r2SCAN+rVV10 run on clean Ru(0001), surface Ru atom (bonded to H and 9 Ru; 0.1 Å below the adsorbate-free surface's top heavy atom) beside the adsorbed product of the step Ta(NMe2)5 → Ta(NMe2)4* + NMe2*, 0.99 nm⁻² coverage (remark: the product may have lower forms) finished: bond length d(Ru-H) = 2.04 angstrom, smallest bonded Ru–Ru distance = 2.51 angstrom, d_max(Ru–Ru) = 2.71 angstrom